Hf2PdSi2 [C2/m]; r2SCAN+SOC; average DOS within approximately ±0.4 eV of the Fermi level 0.385 states/eV per atom
IrTa [Pmma], point defect Ti_Ir (site 1 of 2), on 1 of 12 sublattice sites; LDA (remark: doubtful: it includes the strain energy of another functional's geometry); ΔE_sub 1.4 eV
OScTi [P4/nmm], point defect O_i (q = 0), 24-atom supercell, elemental reference states; r2SCAN; ΔEf -5.8 eV
AsFeTe [P2_1/c]; r2SCAN; average distance between Te and its 4 nearest neighbours 2.610 angstrom
GaRh5S8 [F222], point defect Ga_Rh (q = 0) (6-fold site), periodic cell with 28 atoms; HSEsol; average DOS within approximately ±0.4 eV of the Fermi level 0.174 states/eV per atom
Ti3Ga2O [P4132], Hg substituting for Ga, 1 in 8; r2SCAN; average DOS within approximately ±0.4 eV of the Fermi level 0.500 states/eV per atom
MgPd5 [R32], point defect Ag_Pd (next to 2 Mg and 10 Pd), on 1 of 20 sublattice sites; MACE-MPA-0 (machine-learned potential); ΔE_sub 0.1 eV
KNa2YCl6 [R3]; PBEsol; ΔHf -2.1 eV atom⁻¹
BeCdSSe [P3m1]; r2SCAN; volume 21 Å^3/atom
Cu8Ni(001) [I4/mmm], 3.6 Å slab; HSE06; WF 4.6 eV
Fe2Mn(001) [Fmmm], 17.9 Å slab; WC (remark: doubtful: it includes the strain energy of another functional's geometry); surface energy per unit area 2.9 J/m2
Cu2GeS3 [Cm], point defect Ru_Ge, on 1 of 5 sublattice sites; PBEsol (remark: doubtful: it relaxed to a cell whose proportions differ from the given one's by over 8%); average DOS within approximately ±0.4 eV of the Fermi level 0.208 states/eV per atom
As3Cd2KMg2(11-20) [R-3m], 4.4 Å slab; HSE06; ionization potential (IP) 4.7 eV
Cd3S3TeZn(11-20) [P3m1], 8.3 Å slab; HISS (remark: doubtful: it includes the strain energy of another functional's geometry); surface energy per unit area 0.2 J/m2
Ru6Ti5W [Immm]; HSE06; average DOS within approximately ±0.4 eV of the Fermi level 0.389 states/eV per atom
Ti5Ru4Al [P4/mmm], (101) surface, 12.0 Å film; r2SCAN; average DOS within approximately ±0.2 eV of the Fermi level 0.561 states/eV per atom
AsMoNb5P7Ta2 [P1], long dopant–dopant distance; PBEsol; calculated E_gap (HOMO-LUMO) 0.000 eV
Pb2SeTe(11-20) [R3m], 8.7 Å slab; SOGGA; ionization potential (IP) 4.7 eV
CaLa2Zn [Immm]; vdW-DF-cx; average DOS within approximately ±0.2 eV of the Fermi level 1.047 states/eV per atom; mean Fermi velocity ⟨vF⟩ 3.011 10⁵ m/s
Au4Cu5Zn [C2/m]; r2SCAN; lattice parameter a 13.93 angstrom; unit cell dimension b 3.905 angstrom; lattice constant c 5.391 angstrom; density 13.71 g/cm^3; mean NN distance 2.645 angstrom; interaxial angle β in the conventional cell 104.6 degrees
NiCu7 [P2/m], neutral Ni vacancy, 32-atom cell; r2SCAN; average outward breathing displacement of the defect's nearest neighbours -0.017 angstrom; largest atomic shift in the host crystal 0.029 angstrom
LaLu2O7Ta [Cmcm]; r2SCAN; lattice parameter a 7.465 angstrom; unit cell dimension b 10.45 angstrom; lattice constant c 7.529 angstrom
CuGeZr(001) [P4/nmm], 20.0 Å slab; HSE06; calculated electronic band gap 0.0 eV
C2N3Zr5 [I4/mmm], point defect Va_C (q = 0), periodic cell with 50 atoms; PBEsol; average DOS within approximately ±0.4 eV of the Fermi level 0.262 states/eV per atom
Mn5Si3-type Si3Ti5, point defect W_Ti (8-fold site), on 1 of 20 sublattice sites; r2SCAN; lattice parameter a 7.442 angstrom; lattice constant c 5.105 angstrom; mean dopant-site bond length (CN = 8) 2.597 angstrom; change in average atomic volume -0.347 %
Al2In3P4Sb(11-20) [R3m], 4.1 Å slab; LDA; calculated minimum direct band gap 1.944 eV
AuPd2Zn3 [P4/mmm], point defect Au_Pd (q = 0), periodic cell with 24 atoms; PBEsol; average DOS within approximately ±0.4 eV of the Fermi level 0.305 states/eV per atom
Au4Si(110) [I-42m], 15.9 Å slab; HSE06; average DOS within approximately ±0.2 eV of the Fermi level 0.102 states/eV per atom
8H-SiC [P63mc], Zn substituting for Si (site 4 of 4), 3.12% Zn; r2SCAN; lattice parameter a 3.080 angstrom; lattice constant c 20.23 angstrom; mean dopant-site bond length (CN = 4) 2.047 angstrom; change in average atomic volume 0.657 %
Ba2PdSr3(010) [Immm], 11.9 Å slab; r2SCAN+rVV10; calculated electronic band gap 0.0 eV
N2SiTi4 [Cmcm], point defect Ti_Si (q = 0), 42-atom supercell, elemental reference states; vdW-DF-cx (remark: doubtful: it includes the strain energy of another functional's geometry); ΔEf 3.1 eV
Cu2SnTe3 [Imm2], (100) surface, 8.6 Å film; HSE06; calculated electronic band gap 0.0 eV